Within ωB97M-V/SMD//B3LYP-D4, the aqueous cleavage of the Si-O bond of Si(CH3)3-OSiH3 (a cluster model of a low-k organosilicate) by HF (3 further explicit waters, etchant at 1 mol/L, associative path) (remark: this method missed its lab check) is found to have a Gibbs free energy of association of the separated reactants into the reactant complex at 25 °C of 30.0 kJ mol⁻¹, a ΔG(INT) vs. separated reactants (adduct, 25 °C) of 106.4 kJ mol⁻¹ and a ΔG(separated reactants → product complex) at 25 °C of 17.8 kJ mol⁻¹.